crystal; system; method; bond length r(Nb–O) to the ligand's carboxyl group [Å]; length of the bond between Nb and the amine N of the ligand [Å]; Nb–O(oxido) bond length [Å]; Nb–OOH distance [Å]; Nb–O(water) bond distance [Å]
[NbO(C2H4NO2)(OH)2(H2O)] dissolved in water; "distorted octahedral, singlet, ligand bound by 1 amine N and 1 carboxyl O; ligand, in any protonation state: glycinate"; B3LYP-D4/C-PCM with no outer waters; 2.099; 2.331; 1.728; 1.945; 2.439